Simulation summary

Crystal  Symmetry  System  Functional  Remark  Result
amorphous InGaZnO4 generated with a cooling rate of 3 K/ps  -  O atom (bonded to 1 In, 1 Ga and 1 Zn; 2.93 Å from the defect) at an O vacancy (charge 0; the missing O was bonded to 1 Ga and 2 Zn; nearest metals Zn at 1.5 Å, Ga at 1.7 Å, Zn at 1.9 Å, Zn at 3.2 Å and Zn at 3.5 Å)  LAK on r²SCAN geometries  such values missed their lab check; a learned potential made the glass  NQCC C_Q for ¹⁷O 5.06 MHz
pristine TiN (100) facet  -  surface Ti atom (bonded to 5 N, and to 2 C of the adsorbate; 0.1 Å below the adsorbate-free surface's top heavy atom) beside intact adsorbed thiophene, surface coverage 0.86 nm⁻²  PBEsol ΔSCF on r²SCAN+rVV10 geometries  its lab check passed, but had no case like this; its calibration, in a metal, may not carry over  Ti 2p3/2 XPS peak position on a Fermi-referenced binding-energy scale calibrated with one measured line 454.87 eV
an extra Ir atom in organosilicate glass (SiCOH) with two methyl groups to three Si  -  charge 0, mean over cells' lowest sites  HSE06 on r²SCAN geometries  not checked against measurements; the glass is a bond-switching model  insertion energy relative to an isolated Ir atom -2.54 eV
anatase cell of 16 TiO2 units in which lanthanum replaces 1 of the titanium atoms and fluorine replaces 1 of the oxygen atoms  -  configuration: lowest-energy found, stress: none, space group: Pm  r²SCAN+rVV10  not checked against measurements  effective CN of La atoms 5.9; maximum La displacement from the ideal position 0.04 Å; maximum O displacement from the ideal position 0.64 Å; maximum F displacement from the ideal position 0.76 Å
dried amorphous SiO2 surface with strained, exposed Si and a free OH density of 1.4 nm⁻²  -  N atom (bonded to H and 2 C) of intact adsorbed pyrrole, surface coverage 0.69 nm⁻²  r²SCAN ΔSCF on r²SCAN+rVV10 geometries  not checked against measurements; one small patch, and a learned potential made the glass; the surface is metastable, as it has a lower form  core-level N 1s binding-energy shift (relative to N bonded to H and 2 C in gaseous pyrrole) 1.02 eV; initial-state part of the N 1s shift (relative to N bonded to H and 2 C in gaseous pyrrole) 2.10 eV; final-state (screening) part of the N 1s shift (relative to N bonded to H and 2 C in gaseous pyrrole) -1.08 eV
C  Fd-3m  V on C's site, charge +1, V relaxed off the site, no free-carrier scattering  r²SCAN + T-matrix and Boltzmann transport  this method missed its lab check on dopants that give free carriers  defect density required to reduce the lattice thermal conductivity by 10% at 300 K 1.3e+18 cm^-3; defect density required to reduce the lattice thermal conductivity by 50% at 300 K 1.9e+19 cm^-3
N on O's site in amorphous In-Ga oxide (In:Ga = 3:1)  -  at an O site originally bonded to Ga at 1.95 Å, In at 2.14 Å, In at 2.26 Å, In at 2.45 Å  DD-PBE0  a learned potential made the glass; not checked against measurements, and a related check on crystals missed; a single hole may be bound too weakly; one site in one model  correlation energy U -0.24 eV
SiCl3N(CH3)2 adsorbed on Si-terminated Mo3Si(110)  -  -  detailed balance with unit sticking on r²SCAN+rVV10//rev-vdW-DF2  the same calculation in rev-vdW-DF2 missed its lab check on binding energies; an adsorbed state has a lower form, perhaps behind a barrier  base-10 logarithm of the desorption rate constant in s⁻¹ at 200 °C 9.0; base-10 logarithm of the desorption rate constant in s⁻¹ at 300 °C 10.5; base-10 logarithm of the desorption rate constant in s⁻¹ at 400 °C 11.4
MgO  Fm-3m  F on O's site next to interstitial H, charge 0, atom: Mg with 1 F at 1.89 Å and 5 O at 2.00 to 2.15 Å, 1.9 Å from the defect  HSE06 ΔSCF on r²SCAN geometries  such values missed their lab check, which had only other elements; the frozen core may make Mg's shifts 10 to 20% too large  ΔBE(Mg 2p) vs. defect-free bulk 0.16 eV
zinc-blende ZnSe  F-43m  Cr on Zn's site  DD-RSH-CAM  -  d_min(Cr–Se), q = +1 2.43 Å; Cr dopant offset from the lattice site at q = +1 0.09 Å
S-adsorbed Cu(110) (θ = 16.7 S/nm², initially adsorbate-free surface)  -  removal of one surface atom as Cu(g), simulation cell with a 0.72 nm² cross-section parallel to the surface  r²SCAN+rVV10  not checked against measurements; a rebuilt layer, which a real surface needn't reach; an upper bound  ΔE_rem (minimum over sites found, any ligands supplied by the surface) 4.54 eV
(2×2)-O_hcp/Ru(0001) at θ_O = 0.25  -  surface Ru atom (bonded to 9 Ru, and to N of the adsorbate; 1.1 Å below the adsorbate-free surface's top heavy atom; one of 2 alike) beside intact adsorbed Sn(NMe2)4, surface coverage 0.99 nm⁻²  PBEsol ΔSCF on r²SCAN+rVV10 geometries  its lab check passed, but had no case like this; at best metastable, as a reacted form is lower; a bond of the surface opens  Ru 3d5/2 XPS peak position on a Fermi-referenced binding-energy scale calibrated with one measured line 279.82 eV; ΔEB(Ru 3d5/2) relative to the substrate line -0.17 eV
wurtzite GaN containing 33.3 at.% indium relative to total cations  -  (0001) film, in-plane biaxial strain +1%, a single quasi-random Ga32In16N48 configuration, best (lowest) unconstrained path found for reversing P in 48 f.u.  HSE06 on r²SCAN+rVV10 geometries  not checked against measurements  polarisation switching barrier 95.0 meV per formula unit
amorphous In-Ga-Zn-O (In:Ga:Zn = 4:2:3)  -  O atom (bonded to 1 In, 1 Ga and 2 Zn; 3.84 Å from the defect) at interstitial H (charge -1; as a hydroxyl; nearest metals Zn at 2.4 Å, Ga at 2.5 Å, Zn at 3.0 Å, In at 3.2 Å and Ga at 3.3 Å)  r²SCAN  not checked against measurements; a learned potential made the glass; it may ionize in a larger cell; metals trap two of the electrons, and in HSE06 such forms are almost never as stable as charge +1; includes a lasting rearrangement of the glass; without the cell's charged background, about 0.2 eV higher per unit of positive charge; with the core hole its sign may differ  initial-state O 1s core-level binding energy shift relative to the O average in the defect-free film 0.27 eV; O 1s binding energy shift without final-state effects, relative to the same atom in the absence of the defect 0.03 eV
RhCl(PF3)2* + Al* → AlCl* + Rh(PF3)2* on RhAl(110) (mixed Al/Rh termination)  -  -  harmonic transition-state theory on RPBE//rev-vdW-DF2  -  log₁₀(k1/s⁻¹), forward step, per site with θ = 1 for each adsorbed reactant, T = 200 °C 10.3; log₁₀(k1/s⁻¹), forward step, per site with θ = 1 for each adsorbed reactant, T = 300 °C 10.7; log₁₀(k1/s⁻¹), forward step, per site with θ = 1 for each adsorbed reactant, T = 400 °C 11.0; log10 kb (s⁻¹ per site, unit coverages) at 300 °C -7.2
hydrogen-passivated silicon (001) 2×1 surface at +1.5% strain parallel to the surface  -  reaction C (second layer) + Si (top layer) → C (top layer) + Si (second layer) (direct exchange between the top two layers; the two bonded atoms swap places directly, with no adatom or vacancy to help), cell cross-section 2.44 nm² parallel to the surface  HSE06-D3(BJ)//r²SCAN+rVV10  not checked against measurements  E_rxn -0.61 eV
the aqueous cleavage of the Si-Si bond of SiH2(OH)-SiH2BH3⁻ (a cluster model of boron-doped silicon) by water  -  3 further explicit waters, in pure water, direct path with no adduct  DLPNO-CCSD(T)/CBS//B3LYP-D4 plus ωB97M-V/SMD solvation  this method missed its lab check  activation free energy at 25 °C (largest rise from the reactants or any earlier minimum) 185.0 kJ/mol; log10 of the pseudo-first-order Eyring rate constant per bond in s⁻¹ at 25 °C in pure water -19.6
HF2⁻-mediated Si–N bond breaking in the Si(OH)3-N(SiH3)2 cluster model of silicon nitride in water  -  3 additional explicit water molecules, 1 M etchant, associative mechanism  PBE0-D3(BJ)/SMD//B3LYP-D4  this method missed its lab check  ΔG(separated reactants → reactant complex) at 25 °C 6.5 kJ/mol; ΔG of TS1 for Si-F bond formation at 25 °C with respect to the separate reactants 57.4 kJ/mol; ΔG(INT1, adduct) at 25 °C relative to separated reactants 33.3 kJ/mol; relative Gibbs energy of TS2 (hydrogen transfer, 25 °C, separated reactants as zero) 65.4 kJ/mol; ΔG of the second intermediate vs. separated reactants (adduct, 25 °C) 28.5 kJ/mol; Gibbs free energy of TS3 (Si-N bond cleavage) relative to the separated reactants at 25 °C 31.5 kJ/mol
reaction HMe-amd* → Me-amd* + H* on Al/Co-terminated CoAl(110)  -  HMe-amd: N,N'-dimethylacetamidine, Me-amd: N,N'-dimethylacetamidinate  r²SCAN+rVV10//rev-vdW-DF2  the same calculation in rev-vdW-DF2 missed its lab check; the slab's lower magnetic state isn't used  intrinsic activation energy of the surface step, from the adsorbed reactant 0.74 eV; transition-state energy referenced to the vapor-phase reactant -1.44 eV
gaseous In(iPr)3  -  name: triisopropylindium  PBE0-D3(BJ)//ωB97X-D3(BJ)  not checked against measurements  ionisation energy (vertical) 7.55 eV; AIE 6.75 eV; adiabatic electron affinity EA_ad 0.52 eV; anion VDE 1.13 eV
AlN  -  Pb incorporated on the Al sublattice (PbAl), charge state +1  HSE06 (partly with r²SCAN force constants) + T-matrix  not checked against measurements; the defect's scattering is probably a little low; a weak resonance can come from the cell's size; from a small supercell, whose images affect the defect strongly  phonon frequency at the scattering resonance 3.0 THz
substitutional Cl at the O site in a-InGaZnO with In:Ga:Zn = 1:1:2  -  site-averaged value  HSE06 (relaxed in HSE06)  a learned potential made the glass; not checked against measurements; the sites that gave a value needn't be typical  incorporation energy of ½Cl2 into the O vacancy (initial charge 0, final charge +1, Fermi energy at the CBM, negative if exothermic) -1.46 eV
gas-phase HCl activation by Ru(C6H6) through oxidative addition to yield RuH(C6H6)Cl  -  -  ωB97X-D3(BJ)  -  length of the reacting Cl–H bond in the second reactant 1.28 Å; Mayer bond order (MBO) of the reactive Cl–H bond in the second reactant 0.99; Cl Hirshfeld charge (reactant 2) -0.13 e
charge-compensated Gd-doped tetragonal HfO2 (P42/nmc) with Gd on 6.25% of cation sites and vacancies on 1.56% of O sites  -  on a (111) polar-phase template at 0% epitaxial strain, in its own energetically favored orientation, one Hf30Gd2O63 quasirandom configuration  LDA  the same calculation in r2SCAN+rVV10 missed its lab check; the tetragonal cell is distorted, and is tetragonal only on average  average low-frequency dielectric constant at constant strain 31.3; clamped out-of-plane static dielectric constant, with the fourfold axis tilted about 55° from the normal 29.2; lowest principal low-frequency permittivity at constant strain, electronic plus ionic 21.9; intermediate principal static dielectric constant at constant strain 32.4; highest principal static relative permittivity at constant strain 39.7
gas-phase reaction SiCl3CH2CHCH2 → CH2CHCH2 + SiCl3  -  -  r²SCAN-D4//PBE0-D3(BJ)  not checked against measurements  ΔH_rxn at 298 K 282.4 kJ/mol
the reaction AlH(CH3)* → Al(CH3)* + H* on Al/Sc-terminated Al3Sc(111)  -  -  rev-vdW-DF2  this method missed its lab check; no saddle was found on the path  proposed-path barrier height above the adsorbed initial state 0.40 eV
D022-TiGa3  I4/mmm  -  r²SCAN  not checked against measurements  PDOS_Ti-d(EF)/ΣPDOS(EF) 68 %; Ga s-orbital share of the PDOS at EF 4 %; PDOS_Ga-p(EF)/ΣPDOS(EF) 26 %; PDOS_Ga-d(EF)/ΣPDOS(EF) 2 %
F⁻ + HfF3(PH3)⁺ ion-pair channel of gas-phase HfF4(PH3) under electron impact  -  -  B2GP-PLYP-D3(BJ)//ωB97X-D3(BJ)  not checked against measurements  thermodynamic threshold energy at 0 K 9.65 eV
SiMe2Cl2 adsorbed on amorphous HfO2 with 6.7 OH per nm²  -  0.84 intact molecules per nm²  ωB97M-V//r²SCAN+rVV10  not checked against measurements; one small patch, and a learned potential made the glass; at best metastable, as a reacted form is lower in r2SCAN+rVV10; a bond of the surface opens  electronic adsorption energy ΔE_ads, exothermic negative -1.10 eV
H-terminated Si(111) (one H per top Si atom) with 0.9 H per nm² replaced by I  -  simulation cell with a 1.15 nm² cross-section parallel to the surface  r²SCAN+rVV10  -  total number of ruptured back bonds in the cell 0.0
isolated system of one neutral yttrium atom and one neutral tellurium atom  -  most stable electronic state found, E = 0 for the dissociated atoms  scalar-relativistic PBE0  not checked against measurements  interaction potential at an internuclear distance of 1.4 Å 54.96 eV; interaction potential at an internuclear distance of 1.5 Å 38.10 eV; interaction potential at an internuclear distance of 1.6 Å 25.97 eV; interaction potential at an internuclear distance of 1.8 Å 10.33 eV; interaction potential at an internuclear distance of 2 Å 2.104 eV; interaction potential at an internuclear distance of 2.2 Å -1.922 eV
alpha-Al2O3  -  P incorporated on the O sublattice (PO), charge state 0, 1 unpaired electron, isotropic average  PBEsol (partly with r²SCAN force constants) + T-matrix and Boltzmann transport  the same calculation in r2SCAN missed its lab check; leaves out scattering by the defect's spin or reorientation  lattice heat conductivity for 1 × 10¹⁷ defects per cubic centimetre at 300 K 36.4 W/m-K; κph (T = 300 K, n_def = 1 × 10¹⁸ cm⁻³) 36.3 W/m-K; lattice thermal conductivity at 300 K for a defect concentration of 1 × 10¹⁹ cm⁻³ 35.0 W/m-K; κ_latt(300 K) at a defect concentration of 1×10²⁰ cm⁻³ 27.4 W/m-K; phonon thermal conductivity at 300 K and a defect density of 1 × 10²¹ cm⁻³ 14.0 W/m-K